{"formula": "cubic HfAuGa", "sg": "F-43m, no. 216", "xc": "DFT-PBEsol", "mean electron effective mass [m_e]": 0.36}
{"formula": "tetragonal CaCu2SiS4", "sg": "I-42m, no. 121", "xc": "DFT (r2SCAN)", "hole mass (harmonic mean over directions) [m_e]": 0.846}
{"formula": "HfPt2S5Se", "sg": "P3m1", "xc": "TM", "computed smallest direct gap [eV]": 1.185}
{"formula": "trigonal Ba2TiMnSe6", "sg": "P-3m1, no. 164", "case": "+2.25% biaxial strain in the (0001) plane, other dimensions held", "xc": "DFT-PBEsol", "remark": "not the ground state; without LO-TO splitting", "highest zone-center phonon frequency [cm-1]": 287}
{"formula": "Sc4AlN5", "sg": "Immm", "xc": "PET-OMAD-S (machine-learned potential)", "formation energy [eV/atom]": -1.89}
{"formula": "trigonal Ga7AlS8", "sg": "P3m1, no. 156", "xc": "DD-RSH-CAM", "computed smallest direct gap [eV]": 3.270}
{"formula": "cubic MgLaAuGa", "sg": "F-43m, no. 216", "xc": "MS-PBEl", "computed band gap [eV]": 0.00}
{"formula": "Ba2ZnAu", "sg": "P3m1", "xc": "MACE-MPA-0 (machine-learned potential)", "remark": "without LO-TO splitting", "highest zone-center phonon frequency [cm-1]": 119}
{"formula": "trigonal Ge2SSe2Te", "sg": "P3m1, no. 156", "xc": "rVV10", "formation energy [eV/atom]": -0.09}
{"formula": "ScZr3", "sg": "P-6m2", "xc": "hybrid DFT (HSE06)", "computed band gap [eV]": 0.00}
{"formula": "rhombohedral Ni6InSn5", "sg": "R32, no. 155", "xc": "DFT-PBEsol", "transverse speed of sound in a polycrystal [km/s]": 2.355, "elastic Debye temperature [K]": 306.9}
{"formula": "tetragonal K2InH5", "sg": "P4/mmm, no. 123", "xc": "DFT (r2SCAN)", "hole mass (harmonic mean over directions) [m_e]": 0.765}